First-principles data

Ba2AlNbO6 (space group Fm-3m), +2% uniaxial strain along [111] | MACE-MPA-0 (machine-learned potential) | atomic volume: 13 Å^3/atom